First-principles data

HSE06 predicts that La3Mn2N5 [Immm, #71] has an electronic band gap at the HSE06 level of 0.49 eV.
HSE06 predicts that Sr4Co3RuO12 [I4_1/a, #88] has an electronic band gap at the HSE06 level of 0.00 eV.